formula, space group, system, theory, result
Pt2Se3Te, P3m1, "sheet, 3 layers", PW91, DOS within ~0.2 eV of EF 0.271 states/eV per atom
ZrSnS₄ (zirconium tin sulfide), #164, "neutral S-on-Sn antisite defect (SSn), 24-atom supercell, referenced to the pure elements", DFT (LDA), defect formation energy 2.25 eV
ordered NbW₀.₅Mo₀.₅Se₄, #25, "neutral vacant Nb site (VNb) (site 2 of 2), 24-atom supercell, referenced to the pure elements", PBE+D3(BJ), defect formation energy 5.23 eV
Co₂Cu intermetallic, #139, "(100) surface plane, 6.4 Å slab", DFT (PBE), ⟨dNN⟩ 2.403 Å; slab thickness between the outermost nuclei 5.088 Å; smallest interatomic separation 2.344 Å